With r2SCAN meta-GGA, we obtain for hexagonal YNiAl in P-62m a shear modulus of 38 GPa and a modulus of elasticity in tension of 100 GPa.

Calculations on AgBiOBr2 in P21/m with r2SCAN+rVV10 yield a shear modulus of 20 GPa and a modulus of elasticity in tension of 52 GPa.

With r2SCAN meta-GGA, we obtain for tetragonal MoGeSi in P4/nmm a shear modulus of 170.9 GPa and a modulus of elasticity in tension of 396 GPa.

With r2SCAN meta-GGA, we obtain for hexagonal IrZnIn₂ in P6₃/mmc a shear modulus of 47 GPa and a modulus of elasticity in tension of 125 GPa.

Calculations on orthorhombic CsZnMnF₆ in Imma with r2SCAN meta-GGA yield a shear modulus of 27 GPa and a modulus of elasticity in tension of 70 GPa.

Calculations on orthorhombic CaAuAl in Pnma with r2SCAN meta-GGA yield a shear modulus of 32 GPa and a modulus of elasticity in tension of 84 GPa.

Calculations on tetragonal Mg₃Ti₄Nb₂N₉ in I4₁/a with r2SCAN meta-GGA yield a shear modulus of 183 GPa and a modulus of elasticity in tension of 442 GPa.

With GGA-PBE, we obtain for orthorhombic Sm₃B₂N₄ in Immm a shear modulus of 94 GPa and a modulus of elasticity in tension of 234 GPa.

Calculations on tetragonal KBaW₂O₆ in P4/mmm with r2SCAN meta-GGA yield a shear modulus of 119 GPa and a modulus of elasticity in tension of 301 GPa.

With r2SCAN meta-GGA, we obtain for aragonite CaCO₃ a shear modulus of 39 GPa and a modulus of elasticity in tension of 99 GPa. Measurements on it find a shear modulus of 38.5 GPa (aragonite, 298 K, Voigt-Reuss-Hill average) and a Young's modulus of 92.6 GPa (aragonite).

With r2SCAN meta-GGA, we obtain for trigonal Zr₄CuP₅ in P-3m1 a shear modulus of 57 GPa and a modulus of elasticity in tension of 149 GPa.

With r2SCAN+rVV10, we obtain for cubic Tl₃TaSe₄ in I-43m a shear modulus of 8 GPa and a modulus of elasticity in tension of 21 GPa.

With r2SCAN meta-GGA, we obtain for tetragonal Ti₄NbMoAl₂ in I4/mmm a shear modulus of 51 GPa and a modulus of elasticity in tension of 137 GPa.

Calculations on monoclinic WReNi₂Ir₂ in P2₁/m with r2SCAN meta-GGA yield a shear modulus of 139 GPa and a modulus of elasticity in tension of 366 GPa.

Calculations on orthorhombic U₂ReOs₂ in Cmcm (without spin polarization) with r2SCAN meta-GGA yield a shear modulus of 92.9 GPa and a modulus of elasticity in tension of 247 GPa.

With r2SCAN+rVV10, we obtain for NdVO4 in I41/amd a shear modulus of 42 GPa and a modulus of elasticity in tension of 114 GPa.

Calculations on cubic TbMg₃ in Fm-3m with GGA-PBE yield a shear modulus of 26 GPa and a modulus of elasticity in tension of 63 GPa.

Calculations on LuMgNi2P2 in P63/mmc with r2SCAN meta-GGA yield a shear modulus of 65 GPa and a modulus of elasticity in tension of 165 GPa.

Calculations on orthorhombic GdTiSi₂ in Pmn2₁ with GGA-PBE yield a shear modulus of 67 GPa and a modulus of elasticity in tension of 167 GPa.

With r2SCAN meta-GGA, we obtain for fergusonite LuNbO₄ in C2/c a shear modulus of 65 GPa and a modulus of elasticity in tension of 172 GPa.

With GGA-PBE, we obtain for cubic PrOs₂ in Fd-3m a shear modulus of 21 GPa and a modulus of elasticity in tension of 60 GPa.

Calculations on monoclinic LaBC₅ in C2 with r2SCAN meta-GGA yield a shear modulus of 100 GPa and a modulus of elasticity in tension of 252 GPa.

With r2SCAN+rVV10, we obtain for trigonal CsPbAs in P3m1 a shear modulus of 12.5 GPa and a modulus of elasticity in tension of 32.1 GPa.

Calculations on WMoB4 in P-6m2 with r2SCAN meta-GGA yield a shear modulus of 238 GPa and a modulus of elasticity in tension of 574 GPa.